| Formula | Functional | Remark | Bader electron transfer from oxide to electrode per interface area [per nm²] |
|---|---|---|---|
| stack of monoclinic HfO2(010) between TiN(001) electrodes with 3.7 more O per nm² | LAK | one small model of the interface | -4.47 |
| amorphous Al2O3 layer between (001)-oriented TiN electrodes with an added O coverage of 5.2 nm⁻² | DFT-r2SCAN | one small model of the interface | -5.11 |
| amorphous HfO2 layer between (001)-oriented TaN electrodes with an added O coverage of 4.8 nm⁻² | LAK | one small model of the interface | -5.89 |
| W(110)/amorphous HfO2/W(110) structure with its oxygen content raised by 6.2 atoms per nm² | DFT-PBEsol | one small model of the interface | -7.60 |
| a stack of monoclinic HfO2(010) between Mo(110) electrodes with 5.6 more O per nm² | DFT-HSE06 | one small model of the interface | -7.28 |